First-principles data

| formula | symmetry | case | functional | remark | nearest-neighbour K–Te distance, charge state -1 [Å] |
|---|---|---|---|---|---|
| Mg₃CdTe₄ | P4̄3m, #215 | potassium interstitial defect, chemically ordered alloy | HSE06 | the guest may have taken a host atom's site; this charge state isn't settled | 3.17 |